Simulation summary

| compound | symmetry | method | V/N [Å³ per atom] |
|---|---|---|---|
| CuAl5 | P4/mmm | GGA-PBEsol | 15.2 |
| Co2ZnSi | No. 225 | MACE-MPA-0 (machine-learned potential) | 11.2 |
| Tl2MnCl6 | No. 225 | PET-OMat-S (machine-learned potential) | 27.5 |
| ScGaAl2N4 | No. 6 | TM | 11.6 |